Computed values

borophosphosilicate glass with three B and two P to 14 Si (modelled as Si28B6P4O75), reaction P-O + H2O → P-OH + H-O of one molecule with one P-O bond, at one 1.56 Å bond picked as typical, with the attacked P bonded to 4 O, and the leaving O to 1 P and 1 Si at an angle of 147° to the bond by rev-vdW-DF2 on r²SCAN+rVV10 geometries (remark: barely checked against measurements; the glass is a bond-switching model; other bonds change too; probably about 0.2 eV too low, to judge by coupled cluster on molecules; the highest of 2 saddles; the H passes by way of another atom; a higher saddle may lie on the way) -> TS energy (relative to the isolated molecule and bare glass) 1.11 eV
polar orthorhombic (Pca21) ZrO2 with Ga on 6.25% of the cation sites and Ta on 6.25% of the cation sites, stress-free, one quasi-random Zr28Ga2Ta2O64 cell by DFT (PBEsol) (remark: not checked against measurements) -> lattice parameter a 5.259 Å, lattice parameter b 5.023 Å, cell parameter c 5.053 Å
bare W(110), reaction HfCp2Me2 → Hf(C5H5)2Me* + Me* (HfCp2Me2 = bis(cyclopentadienyl)dimethylhafnium) at a full inhibitor layer of 3-hexyne (bound by hexyne → C6H9* + ½ H2; 3.4 per nm²), 1.48 nm² cell, gas at 10 Pa by transition-state theory on optB88-vdW//r²SCAN+rVV10 (remark: not checked against measurements; a product has no bond to the surface, and might desorb; with estimated vibrations) -> base-10 logarithm of the reverse rate coefficient in s⁻¹ at 250 °C -0.6
an adlayer of MeCp on Ir(111), 1.61 nm² cell by rev-vdW-DF2 (remark: not checked against measurements; a forced packing, past saturation) -> mean reaction energy per adsorbate for forming the adlayer from CH4(g) and H2(g), at 4.3 nm⁻² 5.84 eV
elementary step CCCC* + * → CCC* + C* on Rh(211) by harmonic transition-state theory on rev-vdW-DF2 (remark: this method missed its lab check on barriers) -> log10(k1/s⁻¹), forward step, T = 200 °C 1.4, log10(k1/s⁻¹), forward step, T = 300 °C 3.5, log10(k1/s⁻¹), forward step, T = 400 °C 5.0, log10 of the reverse rate coefficient in s⁻¹ per surface site at 300 °C, for unit coverages of the reacting species 0.6
Ge (Fd-3m) with As on 1.85% of the Ge sites (8.1×10²⁰ cm⁻³), periodic array of neutral dopants, at the undoped r2SCAN lattice, no spin-orbit coupling, conduction band edge taken at L by TASK on r²SCAN geometries (remark: not checked against measurements; the Fermi level is uncertain; the sampled k-points may miss some valleys) -> EF − E_CBM 0.479 eV
sapphire (aluminum oxide), Al-vacancy-assisted migration of Al-site Ge, path: the lowest for long-range travel within one plane, charge -2 by HSE06 hybrid DFT (remark: a rival form or path lies close; not checked against measurements) -> minimum eigenvalue of ΔPij = Pij(saddle) − ⟨Pij(ground state)⟩, averaged over orientations, P being the elastic dipole tensor (positive for expansion) -10.8 eV, intermediate principal value of the saddle-point elastic dipole tensor relative to the orientation-averaged ground state (positive = expansive) -0.4 eV, max. principal value of the migration dipole tensor, transition state minus orientational average of the ground state (> 0 for expansion) 19.5 eV
a free-standing (110) film of 6 cation layers cut from tetragonal (P42/nmc) HfO2, indexed on a 3.6 × 3.6 × 5.2 Å cell, with 2 HCl taken up on each face per 26 Å² cell by r²SCAN+rVV10 (remark: not checked against measurements; it may have no barrier to the lower form; sensitive to the arrangement of H; only metastable; the k-mesh can miss a band edge) -> two-surface average ionization energy (IE) 8.07 eV, electron affinity referenced to the mean vacuum level of the two surfaces 3.73 eV, theoretical energy band gap (counting any surface states) 4.34 eV
low-density a-InGaZnO4 (ρ = 5.24 g/cm³), O atom (bonded to 2 In, 1 Ga and 1 Zn; 2.79 Å from the defect) at an O vacancy (charge +2; the missing O was bonded to 2 In and 2 Zn; nearest metals Zn at 2.3 Å, In at 2.5 Å, Zn at 3.1 Å, Ga at 3.3 Å and In at 3.3 Å) by LAK on r²SCAN geometries (remark: such values missed their lab check; a learned potential made the glass) -> ¹⁷O quadrupole coupling C_Q (eQV_zz/h) -1.62 MHz
an isolated pair of neutral Ca and Lu atoms, lowest electronic state found, relative to the separate atoms by scalar-relativistic Hartree-Fock (remark: not checked against measurements) -> interatomic potential at 0.7 Å 593.9 eV, interatomic potential at 0.8 Å 361.3 eV, interatomic potential at 0.9 Å 227.0 eV, interatomic potential at 1 Å 148.0 eV, interatomic potential at 1.1 Å 99.05 eV, interatomic potential at 1.2 Å 68.30 eV
Si28B24N54C8H10 model of amorphous SiBCN with 8 at.% hydrogen, reaction Si-N + H2O → Si-OH + H-N of one molecule with one Si-N bond, for a single Si–N bond of 1.71 Å chosen as representative, the attacked Si having 3 N and 1 C nearest neighbours and the leaving N having 1 H and 2 Si, at 114° and 128° to the bond by transition-state theory on r²SCAN+rVV10 (remark: not checked against measurements; the glass is a bond-switching model; this glass's gap and easiest reactions may be those of defects; may be several orders of magnitude too high; the attacked bond doesn't fully break; no tunnelling or back reaction) -> log₁₀ of the elementary-step rate constant in s⁻¹ once the molecule has reached the bond, at 25 °C -24.5, log10 of the reaction rate per bond in s⁻¹ at 25 °C, in equilibrium with the gas at 1 bar -24.5
the gas-phase reaction MoBr5 + SiH4 → MoHBr4 + SiH3Br by r²SCAN-D4//PBE0-D3(BJ) (remark: not checked against measurements) -> single-step enthalpy of the transition state relative to separated reactants at 298 K 52.3 kJ mol⁻¹